Simulation summary

PBEsol predicts that CrB-type YGe (uniaxial [100] strain of -1.2%) has a lowest Γ-point phonon frequency excluding acoustic modes (imaginary reported as negative) of 109.7 1/cm.
r²SCAN+SOC gives YPdAg4 (space group R3m) a density of states N(E) averaged over approximately EF ± 0.2 eV of 0.534 states/eV per atom.
r2SCAN predicts that NaO3 (space group P21) (under 5 GPa) (remark: doubtful: the cell's symmetry or starting geometry may have kept it from a lower structure) has a lowest Γ-point phonon frequency excluding acoustic modes (imaginary reported as negative) of 86.79 1/cm.
PBEsol predicts that LiGaSSe (space group I212121) has a calculated bandgap of 2.54 eV.